We ran r2SCAN on Be3MgSeTe3 in #160 (uniaxial [0001] strain of -2.4%, laterally clamped) (remark: without LO-TO splitting) and found that its highest zone-center phonon frequency is 553 cm-1.
When NiSe2 in P-3m1 (+2.4% biaxial strain in the (0001) plane, other dimensions held) is calculated with r²SCAN+D3(BJ), the mean distance to the nearest neighbour is 2.409 Å, the shortest distance from Ni to its first shell of neighbours is 2.409 Å and the longest distance from Ni to its first shell of neighbours is 2.409 Å.